| Formula | Space group | Case | Method | Remark | b(⁹¹Zr) (axial hf coupling, A∥ = a + 2b) [MHz] |
|---|---|---|---|---|---|
| monoclinic zirconia | - | (Mg_Zr + N_O) complex, charge +2, spin 1/2, on the O site with 3 Zr at a mean 2.09 Å, about C1 symmetry, nucleus: Zr with 6 O at 2.00 to 2.30 Å and 1 N at 2.63 Å, 2.63 Å from the atom with the most spin | DD-PBE0 on HSE06 geometries | the isotropic part lacks core polarization | -2.97 |
| ordered Hf0.5Zr0.5O2 | Pc, #7 | (La_Hf + W_Hf) complex, polar orthorhombic phase, Hf and Zr in alternate (001) planes, charge -1, spin 1, about C1 symmetry, nucleus: Zr with 7 O at 2.01 to 2.34 Å, 3.44 Å from the atom with the most spin | DD-PBE0 on HSE06 geometries | hardly checked against measurements for such a metal; the isotropic part lacks core polarization | -0.44 |